Computed values

1. EuCuGa2 in Cmcm: DFT-r2SCAN electrons per atom (filled shells, Eu 5d) 1.7, band centre from the Fermi level (filled shells, Eu 5d) -2.70 eV, electrons per atom (filled shells, Eu 4f) 6.8, band centre from the Fermi level (filled shells, Eu 4f) -0.35 eV, electrons per atom (filled shells, Cu 3d) 9.7, band centre from the Fermi level (filled shells, Cu 3d) -3.56 eV
2. Bi2MgMnS4Cl2 in C2/m: DFT-HSE06 theoretical least direct gap 2.49 eV, theoretical band gap with spin-orbit coupling 1.90 eV
3. WMnRh2 in P4/mmm: DFT-r2SCAN formation energy -0.2 eV per atom
4. Fe2Pt4Cu3 in C2/m: DFT-r2SCAN states at the Fermi level 0.40 per eV per atom
5. Ti4CuZn3 in P4/mmm: DFT-r2SCAN interband ε2 (0.5 eV) 45, interband ε2 (0.75 eV) 27, interband ε2 (1 eV) 23, interband ε2 (1.25 eV) 17, interband ε2 (1.5 eV) 19, interband ε2 (2 eV) 17
6. B2 RhBe: DFT-r2SCAN states at the Fermi level per eV per atom of its element (Rh 4d) 1.02
7. Y4CoAg in C2/c: DFT-r2SCAN mean Bader basin volume (Y) 21.7 Å³, mean Bader basin volume (Co) 29.1 Å³, mean Bader basin volume (Ag) 40.7 Å³
8. Sr6YMn(BO3)6 in P-1: r2SCAN+U effective density of valence states at 300 K 4e+20 per cm³, distance to the next valence band of its spin 0.75 eV, distance to the valence top of the other spin 0.78 eV